Crystal & Symmetry & System & Theory & Remark & Result \\
\hline
wurtzite MgTe & - & (0001)-plane biaxial strain: +1% & PET-OMat-S (machine-learned potential) & - & energy relative to the unstrained cell 1.310 meV/atom; mean in-plane stress, positive in tension 0.605 GPa \\
Ag2CuAl9 & P4/mmm & +1.6% biaxial strain in the (001) plane & EAM (force field) & - & energy relative to the unstrained cell 2.667 meV/atom; mean in-plane stress, positive in tension 1.557 GPa \\
Na4MgAu & I422 & (110)-plane biaxial strain: +1.5% & MACE-MPA-0 (machine-learned potential) & - & energy relative to the unstrained cell 1.492 meV/atom; mean in-plane stress, positive in tension 0.533 GPa \\
In4Se3 & Pnnm & (001)-plane biaxial strain: +2.4% & PBEsol & - & energy relative to the unstrained cell 4.582 meV/atom; mean in-plane stress, positive in tension 1.086 GPa \\
BiTeCl & P63mc & (0001)-plane biaxial strain: +0.8% & r2SCAN+D3(BJ) & - & energy relative to the unstrained cell 0.529 meV/atom; mean in-plane stress, positive in tension 0.443 GPa \\
wurtzite SiGe & - & (10-10)-plane biaxial strain: +0.8% & Tersoff (force field) & - & energy relative to the unstrained cell 1.570 meV/atom; mean in-plane stress, positive in tension 1.462 GPa \\
zinc-blende InP & F-43m & +2% biaxial strain in the (001) plane & PET-OMat-S+D3(BJ) (machine-learned potential) & - & energy relative to the unstrained cell 4.896 meV/atom; mean in-plane stress, positive in tension 1.540 GPa \\
Zn2Sc3AlO8 & R-3m & (0001)-plane biaxial strain: +1% & PBEsol & - & energy relative to the unstrained cell 2.117 meV/atom; mean in-plane stress, positive in tension 3.259 GPa \\
CoFe & Cmmm & +2.25% uniaxial strain along [001] & MEAM (force field) & - & energy relative to the unstrained cell 4.006 meV/atom; uniaxial stress, positive in tension 5.044 GPa \\
rock-salt PbTe & Fm-3m & +0.5% uniaxial strain along [001] & PBE & - & energy relative to the unstrained cell 0.278 meV/atom; uniaxial stress, positive in tension 0.518 GPa \\
Hf2TiVN4 & P4mm & -1.2% uniaxial strain along [100] & PET-OMat-S (machine-learned potential) & - & energy relative to the unstrained cell 1.757 meV/atom; uniaxial stress, positive in tension -4.289 GPa \\
SrSbSe2F & P4/nmm & -2.4% biaxial strain in the (001) plane & SevenNet-l3i5+D3(BJ) (machine-learned potential) & - & energy relative to the unstrained cell 10.58 meV/atom; mean in-plane stress, positive in tension -3.082 GPa \\
ScPb2NbO6 & Amm2 & -2% biaxial strain in the (100) plane & PET-OMAD-S (machine-learned potential) & - & energy relative to the unstrained cell 6.734 meV/atom; mean in-plane stress, positive in tension -4.195 GPa \\
In3GaN4 & C2/m & (001)-plane biaxial strain: -0.8% & PET-MAD-S 1.6 (machine-learned potential) & - & energy relative to the unstrained cell 1.667 meV/atom; mean in-plane stress, positive in tension -2.883 GPa \\
Ti6CN5 & C2/m & (001)-plane biaxial strain: -3% & PET-OMat-S (machine-learned potential) & - & energy relative to the unstrained cell 32.66 meV/atom; mean in-plane stress, positive in tension -18.81 GPa \\
MgZn3O4 & Cm & (100)-plane biaxial strain: +2.4%, cell clamped out of plane & rigid-ion Morse (force field) & - & energy relative to the unstrained cell 13.16 meV/atom; mean in-plane stress, positive in tension 7.057 GPa \\
Ge3Si3N8 & Cc & (001)-plane biaxial strain: -0.75% & PBE & - & energy relative to the unstrained cell 1.631 meV/atom; mean in-plane stress, positive in tension -2.979 GPa \\
Pb2AlNbO6 & P4/mmm & (001)-plane biaxial strain: +1.5%, cell clamped out of plane & LDA & doubtful & energy relative to the unstrained cell 7.172 meV/atom \\
Li8HfO6 & R-3 & +3.6% biaxial strain in the (0001) plane & PET-OMAD-S (machine-learned potential) & - & energy relative to the unstrained cell 12.99 meV/atom; mean in-plane stress, positive in tension 6.239 GPa \\
Sn2GeSi5 & Cm & +1.6% [001] uniaxial strain & PBEsol & - & energy relative to the unstrained cell 1.607 meV/atom; uniaxial stress, positive in tension 1.431 GPa \\
h-BN & - & (0001)-plane biaxial strain: -0.75% & rev-vdW-DF2 & - & energy relative to the unstrained cell 3.611 meV/atom; mean in-plane stress, positive in tension -8.429 GPa \\
In2Ga3As5 & R3m & (0001)-plane biaxial strain: +0.75% & PBEsol & - & energy relative to the unstrained cell 1.131 meV/atom; mean in-plane stress, positive in tension 0.961 GPa \\
TaNbN2 & Ama2 & +0.8% biaxial strain in the (100) plane & MACE-MPA-0 (machine-learned potential) & - & energy relative to the unstrained cell 3.486 meV/atom; mean in-plane stress, positive in tension 6.317 GPa \\
LuSbPNF2 & Pm & (010)-plane biaxial strain: +2.4%, cell clamped out of plane & PET-OMat-S (machine-learned potential) & - & energy relative to the unstrained cell 8.685 meV/atom; mean in-plane stress, positive in tension 2.951 GPa \\
WIrO6 & P4/mmm & +0.5% biaxial strain in the (100) plane & PET-MAD-S 1.6 (machine-learned potential) & - & energy relative to the unstrained cell 0.785 meV/atom; mean in-plane stress, positive in tension 1.897 GPa \\
FeB2 & P6/mmm & -2.4% [0001] uniaxial strain & CHGNet 0.3.0 (machine-learned potential) & - & energy relative to the unstrained cell 2.330 meV/atom; uniaxial stress, positive in tension -3.445 GPa \\
BaSrO2 & R-3m & (11-20)-plane biaxial strain: -3.6%, cell clamped out of plane & PET-OMat-S (machine-learned potential) & - & energy relative to the unstrained cell 31.28 meV/atom; mean in-plane stress, positive in tension -7.605 GPa \\
Cd4HgS5 & I-4m2 & +4.5% shear strain between [100] and [001] & PET-OMat-S (machine-learned potential) & - & energy relative to the unstrained cell 4.286 meV/atom; shear stress 1.152 GPa \\
Fe7Pd & Cmmm & +2% uniaxial strain along [100] & CHGNet 0.3.0 (machine-learned potential) & - & energy relative to the unstrained cell 0.477 meV/atom; uniaxial stress, positive in tension 0.617 GPa \\
LiNbS3 & R-3 & +1.5% uniaxial strain along [1-100] & PET-OMat-S (machine-learned potential) & - & energy relative to the unstrained cell 0.907 meV/atom; uniaxial stress, positive in tension 0.949 GPa \\
In4Se3S & R3m & -2.4% biaxial strain in the (0001) plane & WC & doubtful: it includes the strain energy of another functional's geometry & energy relative to the unstrained cell 4.067 meV/atom \\
TiSiN2O & Cc & (010)-plane biaxial strain: +2.4%, cell clamped out of plane & MACE-MPA-0 (machine-learned potential) & - & energy relative to the unstrained cell 12.38 meV/atom; mean in-plane stress, positive in tension 5.586 GPa \\